Calculated properties

We ran MACE-MPA-0 (machine-learned potential) on AlB2-type VB2 (P6/mmm) (+3% uniaxial strain along [0001]) and found that its strain energy per atom is 9.225 meV per atom and its uniaxial normal stress (compression negative) is 12.20 GPa.
When ZnBeS2 (P-4m2) is calculated with WC, the direction-averaged hole mass mh (harmonic mean) is 0.432 m_0.
We ran PET-OMat-S (machine-learned potential) on In4BP2As3 (R3m) and found that its bulk modulus is 58 GPa.
When WAl (P4/nmm) is calculated with HSE06, the computed E_gap is 0.00 eV.
We ran PBEsol on AlAuZr (P63/mmc) (-1.5% uniaxial strain along [11-20]) (remark: without LO-TO splitting) and found that its highest optical phonon frequency at Γ is 332 1/cm.
We ran PET-OMat-S (machine-learned potential) on ZnSnBi2 (I-42d) (+1.5% uniaxial strain along [001]) and found that its min. optical phonon freq. at Γ (imag. as negative) is 35.34 1/cm.
We ran PBEsol on CrInO2 (R-3m) and found that its density of states within about 0.4 eV of the Fermi energy is 0.375 states/eV per atom, its spin polarization near the Fermi level is 71.11 % and its maximum local spin moment is 2.467 μB.
We ran PET-OMat-S (machine-learned potential) on InPd2Sr (P63/mmc) (-0.5% uniaxial strain along [11-20]) and found that its volume is 24.1 A^3/atom.
We ran r2SCAN+SOC on Zr4Hf4SiGe3 (I4mm) and found that its density of states within about 0.4 eV of the Fermi energy is 0.649 states/eV per atom.
We ran r2SCAN on SnMg2GeO6 (C2/m) and found that its total (electronic + ionic) dielectric constant is 18.2.
When W5Ta4 (C2/m) is calculated with PBEsol, the Debye temperature from elastic wave velocities is 316.7 K.
When Sr2H4Se3S (Cm) is calculated with r2SCAN+D3(BJ), the volume is 23.7 A^3/atom.
We ran LDA+SOC on Rh2CuPb (Fm-3m) (remark: without LO-TO splitting) and found that its highest optical phonon frequency at Γ is 194 1/cm.
When AlMgBa (I4/mmm) (-1% uniaxial strain along [110]) is calculated with r2SCAN+SOC, the computed E_gap is 0.00 eV.
We ran PET-OMat-S (machine-learned potential) on hawleyite (CdS) (+1.6% uniaxial strain along [111]) and found that its strain energy per atom is 1.443 meV per atom and its uniaxial normal stress (compression negative) is 1.099 GPa.
We ran r2SCAN on SrGeP2O8 (C2/m) (-0.5% uniaxial strain along [010]) and found that its a-axis lattice constant is 7.868 angstrom, its lattice parameter b is 5.065 angstrom, its length of lattice vector c is 7.361 angstrom, its volumetric mass density is 3.976 g/cm3, its average nearest-neighbor distance ⟨dNN⟩ is 1.645 angstrom and its smallest first-neighbour distance of germanium is 1.828 angstrom.